Compound  Case  Method  Remark  Result
Ru(0001) surface with a 1/4 ML p(2×2) oxygen adlayer in hcp hollow sites  surface Ru atom (bonded to H, O and 9 Ru; 1.1 Å below the adsorbate-free surface's top heavy atom; one of 2 alike) beside reacted AlH3(NMe3) (split into C3H11AlN (on O and Ru) and H (on Ru)), surface coverage 0.99 nm⁻²  RPBE ΔSCF on r2SCAN+rVV10 geometries  its lab check passed, but had no case like this; other products may be lower  ruthenium 3d5/2 electron binding energy below the Fermi level after calibration against a single experimental peak 279.97 eV; EB(Ru 3d5/2) − EB(substrate Ru 3d5/2) -0.03 eV
gaseous GeMe3(OAc)  name: (acetato)trimethylgermane  PBE0-D3(BJ)//ωB97X-D3(BJ)  not checked against measurements  vertical ionisation energy (VIE) 9.64 eV; ionization energy (adiabatic) 8.69 eV
tetragonal lead titanium oxide  Co_{Pb}  r²SCAN  -  shortest Co–O separation, defect charge +1 1.82 Å; off-centre displacement of the Co atom at charge +1 1.32 Å
gas-phase reaction Cd(OMe)2 → Cd(OMe) + OMe  -  CCSD(T)//PBE0-D3(BJ)  not checked against measurements  BDE at 298 K 278.7 kJ mol⁻¹
ion-pair production in the gas phase (e + ZnBr2 → ZnBr⁺ + Br⁻ + e)  -  PBE0-D3(BJ)//ωB97X-D3(BJ)  not checked against measurements  reaction threshold energy from thermochemistry at 0 K 9.25 eV
otherwise H-covered Si(001)-2×1  reaction BCl3(g) → BCl2* + Cl* (dissociative adsorption) at neighbouring atoms of two dimers in one row (bare Si and bare Si), 2.36 nm² cell  r2SCAN+rVV10  -  B-Si internuclear distance across the new bond in the optimized product structure 2.00 Å; Cl-Si internuclear distance across the new bond in the optimized product structure 2.08 Å
single Mo atom adsorbed on clean AlN(10-10)  unreacted on the surface  GGA-PBEsol  the same calculation in r2SCAN+rVV10 missed its lab check  Eb = E_slab + E_atom − E_slab+atom 2.94 eV
Pca2_1 ZrO2:(Ga,Sc) with 6.25% Ga and 6.25% Sc on the cation sublattice and 3.12% charge-compensating V_O on the O sublattice  zero external stress, one Zr28Ga2Sc2O62 SQS supercell, one domain, index 1 for the long axis and 3 for the polar axis, pointing along P relative to fluorite  HSE  not checked against measurements; the polar phase is strongly distorted  elastic stiffness constant C44 59 GPa; elastic stiffness constant C55 43 GPa; elastic stiffness constant C66 72 GPa
amorphous phase of In-Ga-Zn-O with 1:1:2 cation stoichiometry  Zn atom (bonded to 4 O; to 5 O without the defect; 3.11 Å from the defect) at an O vacancy holding two H (charge 0; as two H on metals; the missing O was bonded to 2 In and 2 Zn; nearest metals Zn at 1.8 Å, In at 2.2 Å, In at 2.4 Å, Zn at 3.0 Å and Ga at 3.4 Å)  r²SCAN  such values missed their lab check; a learned potential made the glass  ⁶⁷Zn NMR quadrupolar coupling parameter C_Q -26.0 MHz; quadrupolar asymmetry 0.67
baddeleyite-type hafnium dioxide  Fe_{i}, charge +2, spin 2, about Ci symmetry, nucleus: O with 4 Hf at 2.17 to 2.28 Å, 2.57 Å from the atom with the most spin, mean of 2 alike  PBEsol on HSE06 geometries  -  ¹⁷O hyperfine coupling (Axx + Ayy + Azz)/3 -4.59 MHz; ¹⁷O dipolar hyperfine coupling T (A∥ = a_iso + 2T) -1.82 MHz; net spin within the atom's Voronoi cell 0.037 electrons
Cu(111) (clean surface)  reaction [C2H5O]* + Hf(NEtMe)4 → NEtMe* + [C2H5O]Hf(NEtMe)3 (Hf(NEtMe)4 = tetrakis(ethylmethylamido)hafnium) at a full inhibitor layer of ethanol (bound by EtOH → C2H5O* + ½ H2; 4.7 per nm²), less one molecule per cell,, 1.48 nm² periodic slab, gas held at 10 Pa  transition-state theory on rev-vdW-DF2//r2SCAN+rVV10  not checked against measurements; with estimated vibrations  decadic logarithm of the rate coefficient in s⁻¹ for reaction out of the adsorbed state at 250 °C 1.1
(111)-oriented germanium in which every top surface atom carries one F atom  etch step (*Ge)2GeF2 + HF(g) → (*Ge)GeF3 + *GeH (HF breaking the Ge-Ge back bond; once the site has reacted with 1 F2), simulation cell of 1.25 nm²  transition-state theory on rev-vdW-DF2//r2SCAN+rVV10  r2SCAN+rVV10 missed its lab check on barriers; an adsorbed atom starts beneath the surface; other bonds change too  common logarithm of the rate in s⁻¹ per empty site for crossing the barrier from the gas at 1 Torr and 25 °C -9.2; common logarithm of the rate in s⁻¹ per empty site for crossing the barrier from the gas at 1 Torr and 250 °C -3.6; common logarithm of the rate in s⁻¹ per empty site for crossing the barrier from the gas at 1 Torr and 600 °C -0.5; log base 10 of the per-second reaction rate constant of the adsorbed species at 25 °C -3.8; log base 10 of the per-second reaction rate constant of the adsorbed species at 250 °C 3.6; log base 10 of the per-second reaction rate constant of the adsorbed species at 600 °C 7.5
dissociative electron ionisation of an isolated TiHF2 molecule giving neutral TiF2, H⁺ and 2 outgoing electrons  -  ωB97M-V//ωB97X-D3(BJ)  not checked against measurements  reaction threshold energy from thermochemistry at 0 K 16.24 eV
H atom transfer from adsorbed C2H4 to the Si-terminated NiSi2(111) surface, leaving CH2CH*  -  r2SCAN+rVV10//rev-vdW-DF2  the same calculation in rev-vdW-DF2 missed its lab check  Ea from the adsorbed reactant 1.41 eV; transition-state energy referenced to the vapour-phase reactant 0.10 eV
elementary step RhCl(PF3)2* + H* → Rh(PF3)2* + HCl* on Rh(111)  -  RPBE//rev-vdW-DF2  this method puts whole depositions too far uphill  reaction energy E_rxn, non-interacting separate adsorbates 1.02 eV
transition state of the gas-phase reaction Si(CH3)3(N(CH3)2) + SiH3OH → Si(CH3)3(OSiH3) + HN(CH3)2  singlet path; second reactant: a molecular model of a lone silanol, in its smallest model; surface modeled: silica  ωB97X-D3(BJ)  -  H···N separation in the nascent bond 1.07 Å; BO_Mayer(H–N) of the forming bond 0.79